DFT results

## Zr₃CN₂ (space group P3̄m1, no. 164)
DFT (PBEsol) results
lowest ω_opt(Γ) (< 0 if imaginary): 141.7 1/cm

## In₂Cu₃ScO₆ (space group C2/m, no. 12)
SevenNet-0 (machine-learned potential) results
lowest ω_opt(Γ) (< 0 if imaginary): 49.75 1/cm

## Al₅GaP₂As₄ (space group Cm, no. 8)
DFT (PBE) results
lowest ω_opt(Γ) (< 0 if imaginary): 78.43 1/cm
relative permittivity ε_r (electronic contribution, averaged over directions): 9.587
orientationally averaged refractive index in the long-wavelength limit: 3.096

## TiZrSi₂ (space group Pmc2₁, no. 26)
DFT (PBEsol) results
lowest ω_opt(Γ) (< 0 if imaginary): 144.4 1/cm

## W₆Ta (space group Fmmm, no. 69)
DFT (PBEsol) results
lowest ω_opt(Γ) (< 0 if imaginary): 55.89 1/cm

## PtZrGe₂ (space group Pmn2₁, no. 31)
PET-OMAD-S (machine-learned potential) results
lowest ω_opt(Γ) (< 0 if imaginary): 57.12 1/cm

## Ta₂AsP (space group P6̄m2, no. 187)
SevenNet-l3i5 (machine-learned potential) results
lowest ω_opt(Γ) (< 0 if imaginary): 122.3 1/cm

## Cu₅Ni₂ (space group C2/m, no. 12)
PET-OMat-S (machine-learned potential) results
lowest ω_opt(Γ) (< 0 if imaginary): 114.2 1/cm

## CoMoTi (space group Ima2, no. 46)
MACE-MPA-0 (machine-learned potential) results
lowest ω_opt(Γ) (< 0 if imaginary): 91.23 1/cm

## Al₂MnMo₃ (space group P4mm, no. 99)
MACE-MPA-0 (machine-learned potential) results
lowest ω_opt(Γ) (< 0 if imaginary): 94.51 1/cm

## Sn₂PbBaS₄ (space group C2/m, no. 12)
DFT (PBEsol) results
lowest ω_opt(Γ) (< 0 if imaginary): 49.10 1/cm

## Nb₂SiC (space group P4/mmm, no. 123)
DFT (PBE) results
lowest ω_opt(Γ) (< 0 if imaginary): -35.95 1/cm

## In2Ga3As5 (space group C2)
MACE-MPA-0 (machine-learned potential) results
lowest ω_opt(Γ) (< 0 if imaginary): 66.97 1/cm

## TiRuO4 (space group I41md)
MACE-MPA-0 (machine-learned potential) results
lowest ω_opt(Γ) (< 0 if imaginary): 109.5 1/cm

## TaSiC₂ (space group P3m1, no. 156)
PET-OMat-S (machine-learned potential) results
lowest ω_opt(Γ) (< 0 if imaginary): 131.7 1/cm

## Sc₂OSSe (space group P6₃mc, no. 186)
DFT (PBEsol) results
lowest ω_opt(Γ) (< 0 if imaginary): 44.15 1/cm